DFT results

Au6Mg [P4/mmm, #123] was studied in vdW-DF-cx, where its density of states within about 0.4 eV of the Fermi level equals 0.273 states/eV per atom.

Within DFT (LDA), the (010) surface plane of Al3As3InSb [Cm, #8] (film thickness 8.3 Å) (remark: doubtful: it includes the strain energy of another functional's geometry) is found to have a surface energy of 0.75 J/m².

Within r²SCAN+rVV10, the neutral point defect Va(Ga) (site 2 of 6) in Al2Ga6N5P3 [Pm, #6] (pure-element reservoirs, 32-atom supercell) (remark: doubtful) is found to have a formation energy of 5.50 eV.

The neutral point defect H(i) in Al8CaNi4 [C2/m, #12] (pure-element reservoirs, 26-atom supercell) was studied in MACE-MPA-0 (machine-learned potential), where its formation energy equals 0.18 eV.